Computed values

formula & symmetry & system & functional & remark & result \\
\hline
titanium aluminum nitride Ti₂AlN & P6₃/mmc, No. 194 & C hopping between interstitial positions, at rest C takes a site of N and pushes that atom out, at the highest saddle for diffusion within the (001) plane, C next to 3 Al and 2 Ti & r2SCAN & - & Bader charge of C -2.41 e; Bader volume of C 17.1 Å³ \\
cobalt disilicide (CoSi₂) & Fm-3m, No. 225 & cleavage fracture on a (111) plane decorated with C_Si substitutional defects, fluorite-type structure, 2.05 C per nm² or 1 per 4 primitive cells of the plane, neutral cell, cut between atomic planes 1.53 Å apart, with Si outermost on both sides, with C on the relaxed surface after cleaving & r2SCAN & r2SCAN probably overstates the clean faces' magnetism & Bader charge of C -0.98 e; shortest C-Co distance 1.795 Å; height of C above the outermost host atom -0.30 Å \\